Calculated properties

compound & functional & E − E$_{start}$ [eV] \\
\hline
Si supercell with 2 Si removed and 2 C and 1 O inserted (structure 341511) & PBEsol & -0.06 \\
GaN: GaN with 1 O and 3 H added, and 1 Ga and 1 N removed, in charge state +1, structure 9ed59a & DFT-r2SCAN & -3.36 \\
HfO2: monoclinic HfO2 with 3 C, 1 F and 1 H added, and 3 O removed, in charge state +2, structure be5691 & PBEsol & -4.44 \\
InP: the InP(110) surface with 1 Cl, 1 S and 2 H added, structure 6c7964 & PBEsol & -0.79 \\